Simulation summary

[PBE+D3(BJ)] Al1 In2 N3 (P3m1) (remark: doubtful: it includes the strain energy of another functional's geometry): heat of formation = -0.4 eV atom⁻¹
[MACE-MPA-0 (machine-learned potential)] Pb2HfRuO6 (I4mm): heat of formation = -1.9 eV atom⁻¹
[PBE+U] K2 Mn1 O2 (Ibam): heat of formation = -1.6 eV atom⁻¹
[GGA-PBE] TbCo8As2P3 (Pmmn): heat of formation = -0.6 eV atom⁻¹
[GGA-PBEsol] Co4 Ge1 Si3 (R3) (remark: doubtful: it includes the strain energy of another functional's geometry): heat of formation = -0.5 eV atom⁻¹
[PET-MAD-S 1.6 (machine-learned potential)] ZrTaGe2 (Immm): heat of formation = -0.3 eV atom⁻¹
[MACE-MPA-0 (machine-learned potential)] Hf1 Si2 Ta1 (R-3m): heat of formation = -0.4 eV atom⁻¹
[GGA-PBEsol] antiperovskite Ca3SnO: heat of formation = -1.7 eV atom⁻¹